Simulation summary

HSE06-D3(BJ) gives the band of the antisymmetric Si-O stretch of O bonded to two Si (one mode per cell) at the reacting site before the step O-SiMe3* + SiCl4 → O-SiCl3* + SiMe3Cl (earlier: SiMe3(NMe2) binds at O-H and loses NMe2 as HNMe2) on (101) surface of α-cristobalite SiO2 with 4.9 Q³ silanols/nm² (1.6 nm² per periodic cell) (remark: such values missed their lab check in r2SCAN+rVV10) a harmonic wavenumber of 1108 cm-1.